Computed values

- InLaS₃ (#62), S vacancy defect, 4c site at fractional coordinates (0.35, 0.25, 0.51), growth optimized for forming this defect: r2SCAN with HSE06 band edges (remark: further charges may be stable) formation energy (charge +2, Fermi level at VBM) -1.42 eV, formation energy (charge 0, Fermi level at VBM) 1.46 eV
- Ni₀.₇₃₃Fe₀.₂₆₇Al (#221), configurationally random alloy: r2SCAN meta-GGA site-averaged size of the atomic-sphere spin moment on iron 1.44 μB, site-averaged size of the atomic-sphere spin moment on nickel 0.05 μB
- ordered MgBr₀.₅Cl₁.₅ (#166), Br vacancy defect: r2SCAN+rVV10 with HSE06 band edges (remark: further charges may be stable) zero-phonon line energy E_ZPL for capture of a hole by the defect with charge 0 4.38 eV, lattice relaxation energy for hole capture by the 0 charge state 1.62 eV, avg. phonon energy (h⁺ capture at q = 0) 32 meV, Huang–Rhys factor (lower bound) for hole capture in the 0 charge state 50.9, crossing-point barrier for nonradiative multiphonon hole capture by the center in charge state 0 1.18 eV, luminescence peak if a centre of charge 0 captures a hole radiatively 2.76 eV
- Ag₂AlBS₄ (#82), S vacancy defect: r2SCAN with HSE06 band edges (remark: further charges may be stable) (2+/0) level relative to the valence band maximum 0.86 eV, (2+/0) level's depth below the conduction band minimum 2.37 eV, acceptor ionization energy (0/-) 2.48 eV, (0/-) level's depth below the conduction band minimum 0.75 eV
- ZrP2O7 (Pnnm), F on O's site, site 8h at 0.2 0.93 0.27: HSE06 hybrid DFT (remark: The perfect crystal gains by a distortion that a defect or a carrier set off in another calculation, so it is probably unstable at 0 K, and these numbers are for the undistorted form) (+/-) level relative to the valence band maximum 4.09 eV, (+/-) level's depth below the conduction band minimum 1.98 eV
- GaPt₅Ti(100) surface (#123), terminated by half a layer of TiPt₂, with Pt₃Ga beneath: r2SCAN meta-GGA WF 5.0 eV
- ordered Cd₀.₂Zn₀.₈Te₀.₈Se₀.₂ (#44), F-for-Te substitution, Wyckoff position 4d (0, 0.3, 0.28): r2SCAN+rVV10 with HSE06 band edges (+/-) level relative to the valence band maximum 1.32 eV, (+/-) level's depth below the conduction band minimum 0.71 eV
- wurtzite gallium(III) nitride (#186), pair made of a Cd-for-Ga substitution and a Be-for-Ga substitution: HSE06 hybrid DFT pair binding energy for Fermi energy at mid-gap (> 0 is attractive) -0.37 eV, pair binding energy for Fermi energy at the conduction band edge (> 0 is attractive) -0.37 eV, pair binding energy for neutral pair from neutral constituents (> 0 is attractive) 0.38 eV
- Mo₀.₇₃₃Ta₀.₂₆₇B (#63), configurationally random alloy: r2SCAN meta-GGA atomic volume 11 Å³ per atom
- chalcopyrite copper aluminum telluride, Cu interstitial, growth conditions giving the lowest defect formation energy: r2SCAN+rVV10 with HSE06 band edges formation energy (charge +1, Fermi level at VBM) 0.58 eV, formation energy (charge 0, Fermi level at VBM) 1.92 eV, formation energy (charge -1, Fermi level at VBM) 3.38 eV, formation energy (charge -2, Fermi level at VBM) 6.21 eV, formation energy (charge -3, Fermi level at VBM) 8.71 eV
- CuRu2O6 (P42/mnm), (001) surface, ending in RuO2 over CuO2: r2SCAN meta-GGA surface energy per unit area 1.2 J/m^2
- FeO₆SbSr₂(110) surface (#87), O-terminated, with FeSbO₂ beneath, from the bulk band edges: HSE06 hybrid DFT EA 3.2 eV
- monoclinic hafnium dioxide (#14), Ti interstitial: HSE06 hybrid DFT 300 K emission peak width (FWHM) for capture of a VBM hole by the +2 charge state 0.64 eV
- molybdenum sulfoselenide (#164), Re-for-Mo substitution: r2SCAN+rVV10 with HSE06 band edges number of unpaired electrons (q = +1) 0.00, number of unpaired electrons (q = 0) 1, number of unpaired electrons (q = -1) 0.00
- Mn₂NdSi₂(103) surface (#139), Mn-terminated, with Si beneath: r2SCAN meta-GGA WF 3.7 eV
- AsBePSi(011) surface (#24), terminated by half a layer of As, with Be beneath: r2SCAN meta-GGA average surface energy 1.25 J/m^2, depth of empty surface states below the conduction band minimum 0.36 eV, directionally averaged mean tensile surface stress f 3.0 N/m
- Mo0.641W0.359S2 (R3m), random alloy: HSE06 hybrid DFT calculated band gap with SOC 1.47 eV, lowest direct bandgap Eg^dir at the computed k-points 2.17 eV, calculated bowing constant of the band gap 0.09 eV
- wolframite indium orthotantalate (#13), Cl-for-O substitution, Wyckoff position 4g (0.24, 0.12, 0.6), chemical potential limit giving the lowest defect formation energy: r2SCAN with HSE06 band edges formation energy (charge +1, Fermi level at VBM) -1.37 eV, formation energy (charge 0, Fermi level at VBM) 3.15 eV, formation energy (charge -1, Fermi level at VBM) 8.13 eV
- bismuth(III) arsenate (#14), Sn-for-Bi substitution: r2SCAN with HSE06 band edges zero-phonon line for electron capture in charge state 0 2.48 eV, Franck–Condon shift for electron capture at charge 0 1.20 eV, average phonon energy for electron capture in charge state 0 49 meV, lower bound on the Huang–Rhys factor S for electron capture in charge state 0 24.5, classical barrier for nonradiative electron capture in the 0 charge state 0.34 eV, emission peak energy for radiative electron capture in charge state 0 1.27 eV
- beta-distrontium silicate, Li-for-Sr substitution, 4e site (0.31, 0.16, 0.08): r2SCAN with HSE06 band edges (remark: further charges may be stable) spectral width of the emission at T = 300 K (e⁻ capture, initial q = 0) 0.78 eV
- GeAs2O4 (P21/c), Er on Ge's site, in the growth that favours it most: r2SCAN with HSE06 band edges formation energy (charge +1, Fermi level at VBM) -0.82 eV, formation energy (charge 0, Fermi level at VBM) 1.36 eV, formation energy (charge -1, Fermi level at VBM) 3.71 eV
- B2 ZrPd (Pm-3m), (110) surface, ending in ZrPd over ZrPd: r2SCAN meta-GGA tensile surface stress τ averaged over in-plane directions 3.4 N/m
- Ca₂O₆SbSc (#14), Mg-for-Sc substitution: HSE06 hybrid DFT (+/-) level relative to the valence band maximum 0.89 eV, (+/-) level's depth below the conduction band minimum 4.90 eV
- CrTeI (Pmmn): r2SCAN+rVV10 E_exf 16.0 meV/Å^2, layer exfoliation energy (ΔE_exf) 57 meV/atom, single-layer electronic density of states at the Fermi energy 0.14 per eV per atom, VB–CB overlap (monolayer) 0.19 eV, single-layer work function Φ 5.50 eV
- La2W2O9 (P-1), N on O's site, site 2i at 0.49 0.15 0.72: r2SCAN with HSE06 band edges (remark: further charges may be stable) spectral width of the emission at T = 300 K (e⁻ capture, initial q = 0) 0.71 eV
- TeSeO4 (Cc), interstitial O: r2SCAN with HSE06 band edges (remark: further charges may be stable) (0/2-) level relative to the valence band maximum 1.54 eV, (0/2-) level's depth below the conduction band minimum 2.65 eV
- AgCd₂InS₄ (#121), Tm-for-Cd substitution, growth conditions giving the lowest defect formation energy: r2SCAN+rVV10 with HSE06 band edges formation energy ΔEf with the Fermi level at the center of the bandgap 1.03 eV
- BaS₄Y₂(100) surface (#62), Ba-terminated, with S beneath: r2SCAN+rVV10 surface energy per unit area 0.8 J/m^2
- α-Al2O3 (R-3c), N on O's site next to Si on Al's site: PBE0 (3+/2+) level relative to the valence band maximum 1.00 eV, (2+/+) level relative to the valence band maximum 1.19 eV, (+/0) level relative to the valence band maximum 2.63 eV, (0/2-) level relative to the valence band maximum 7.67 eV
- CoF₆Sr₂(100) surface (#14), F-terminated, with Sr, F and F beneath: r2SCAN+U tensile surface stress τ averaged over in-plane directions 0.2 N/m
- Gd2Si2O7 (P21/c): r2SCAN meta-GGA energy above the convex hull 12 meV/atom, atomisation energy per atom 6.82 eV/atom, density 6.14 g/cm³ [measured: Gd2Si2O7 (phase not stated): density = 5.34 g/cm³]
- BaAs2O6 (C2/c), K on Ba's site: r2SCAN with HSE06 band edges (remark: further charges may be stable) zero-phonon line for electron capture in charge state 0 3.61 eV, Franck–Condon shift for electron capture at charge 0 1.50 eV, average phonon energy for electron capture in charge state 0 60 meV, lower bound on the Huang–Rhys factor S for electron capture in charge state 0 25.2, classical barrier for nonradiative electron capture in the 0 charge state 0.74 eV, emission peak energy for radiative electron capture in charge state 0 2.11 eV